Simulation summary

* VN (vanadium nitride) (space group #194): revPBE calculated E<sub>g</sub> 0.00 eV [experiment: VN (NaCl type, Fm-3m): band gap = 0 eV (a metal, no gap)]
* O<sub>6</sub>Si<sub>2</sub>Ti (space group #21): HSE calculated E<sub>g</sub> 5.80 eV